Calculated properties

## interstitial C near the interface of SiO2 on 4H-SiC(11-20), 2.2 Å into the amorphous SiO2 from interface 1, bonded to 1 O + 1 Si at charge +2, bonded to 1 O + 2 Si at charge -2
r²SCAN results
remark: one site in one model; includes a wider rearrangement of the stack; the same calculation in HSE06 missed its lab check
Et − Ev (+1/0), 4H-SiC: 0.03 eV